Calculated properties

At the r2SCAN level, RbSbB2O6 in Pmn2_1, orthorhombic shows a formation energy of -2.2 eV atom⁻¹. At the vdW-DF-cx level, Cu3Sr2O5 in Cmmm, orthorhombic shows a formation energy of -1.6 eV atom⁻¹. According to r²SCAN+rVV10, Pt2H in Cm, monoclinic (no spin) has a formation energy of 0.1 eV atom⁻¹. According to r²SCAN+rVV10, PbCa3N in Pnma, orthorhombic has a formation energy of -0.9 eV atom⁻¹. According to PBEsol, Ba3Ge2C6H3 in R3m, rhombohedral has a formation energy of -0.3 eV atom⁻¹. According to r²SCAN+rVV10, Hg3Li2Na3 in P6_3/mcm, hexagonal has a formation energy of -0.2 eV atom⁻¹. According to r2SCAN, MgThGe in I4/mmm, tetragonal has a formation energy of -0.6 eV atom⁻¹. At the rev-vdW-DF2 level, CICl3 in R3m, rhombohedral shows a formation energy of 0.0 eV atom⁻¹. At the r2SCAN level, CuC4N3 in Fdd2, orthorhombic shows a formation energy of 0.4 eV atom⁻¹. At the r2SCAN level, (H3O)PbI3 in Ama2 shows a formation energy of -0.7 eV atom⁻¹. According to r²SCAN+rVV10, Yb3SbN in Pm-3m, cubic has a formation energy of -1.4 eV atom⁻¹. At the r2SCAN level, NbS2F2 in P-1, triclinic shows a formation energy of -2.0 eV atom⁻¹. At the PBE level, Pt2MgNa in P4/mmm, tetragonal shows a formation energy of -0.5 eV atom⁻¹. At the r²SCAN+rVV10 level, YLi3Br6 in C2/m, monoclinic shows a formation energy of -1.9 eV atom⁻¹. At the r2SCAN level, Al4Zn4YP8 in P3m1, trigonal shows a formation energy of -0.7 eV atom⁻¹. According to r2SCAN, Tb2Ca3Si3O12 in Ia-3d, cubic has a formation energy of -3.4 eV atom⁻¹. At the r2SCAN level, antiperovskite SnSc3C shows a formation energy of -0.9 eV atom⁻¹. At the r²SCAN+rVV10 level, TiZrSb in I4/mmm, tetragonal shows a formation energy of -0.7 eV atom⁻¹. At the r²SCAN+D4 level, Nb2Te in P4/mmm, tetragonal shows a formation energy of -0.3 eV atom⁻¹. According to r2SCAN, MgSi2O5 in P2/c, monoclinic has a formation energy of -3.0 eV atom⁻¹. At the r2SCAN level, epsilon-InAu3 shows a formation energy of -0.1 eV atom⁻¹. According to r²SCAN+rVV10, Sr8H8I5Br3 in P4mm has a formation energy of -1.5 eV atom⁻¹. At the r2SCAN level, Be3Tc in P6_3/mmc, hexagonal shows a formation energy of -0.2 eV atom⁻¹. At the r2SCAN level, VRhO4 in Cmcm, orthorhombic shows a formation energy of -1.9 eV atom⁻¹. At the r2SCAN level, CaAu2 in I4/mmm shows a formation energy of -0.7 eV atom⁻¹. According to r2SCAN, PbAg4SI4 in P3m1, trigonal has a formation energy of -0.4 eV atom⁻¹. At the r2SCAN level, Bi2SnSr in P4/mmm, tetragonal shows a formation energy of -0.4 eV atom⁻¹. According to r2SCAN, Ac3Po4 in I-43d, cubic has a formation energy of -1.5 eV atom⁻¹. When GaMg (I41/a) is measured, the formation enthalpy is -21.07 kJ/mol (derived from measured fusion and liquid mixing enthalpies, fusion and mixing calorimetry). According to r2SCAN, GaMg in Cmcm, orthorhombic has a formation energy of -0.2 eV atom⁻¹. According to r²SCAN+rVV10, Hg3B2F7 in R-3m, rhombohedral has a formation energy of -2.2 eV atom⁻¹. At the r2SCAN level, Sn10Cu8NiMg11 in R3m, rhombohedral (no spin) shows a formation energy of -0.2 eV atom⁻¹. According to PBEsol, MgPd5In3Si in R3m has a formation energy of -0.6 eV atom⁻¹.